Simulation summary

DFT-PBEsol predicts that La4AgAu3Si4 (space group Imm2) (remark: doubtful: the cell and its end members may not have kept one structure) has a ΔH_mix relative to LaAuSi (P63/mmc) and LaAgSi (P63/mmc) of 2.242 meV/atom.